First-principles data

1. orthorhombic Ag2SO4 (Fddd), neutral O vacancy, O-rich: r2SCAN defect formation enthalpy ΔHf 2.57 eV
2. orthorhombic BaSi2, hole trapped by its own lattice distortion: r2SCAN (remark: no self-trapped carrier was found) energy gain of the trapped state over the delocalized state 0.00 eV
3. monoclinic CrPS4 (C2/m): r2SCAN+rVV10 formation energy per atom -0.52 eV/atom
4. tetragonal Al2Sn(BO3)2F2 (I4_1/amd), H interstitial (H_i): r2SCAN with HSE06 band edges ZPL position for hole capture by a center of charge -1 2.75 eV, Franck–Condon relaxation energy on hole trapping by the -1 charge state 2.19 eV